Computed values

We ran DFT-HSE06 on the alpha-manganese molybdate(001) surface (terminated by 2 O, with Mn beneath, from the bulk band edges) and found that its electron affinity is 3.51 eV.

When substitutional Nb on the Si site (NbSi) in BeSiAsP (Cc, monoclinic) is calculated with r²SCAN with HSE06 band edges, the transition level above valence band (+1/0) is 0.46 eV, the transition level below conduction band (+1/0) is 1.25 eV, the transition level above valence band (0/-1) is 1.26 eV and the transition level below conduction band (0/-1) is 0.45 eV.